Computed values

r2SCAN gives Ni occupying an Al site at the coincidence-site-lattice Σ7 (321)[-111] symmetric tilt boundary in CsCl-type RuAl (substituting for Al 1.3 Å from the boundary plane, one solute atom per 1.00 nm²) (remark: not checked against measurements) an energy change on moving the solute from a substitutional site in bulk RuAl to the segregation site of -0.22 eV.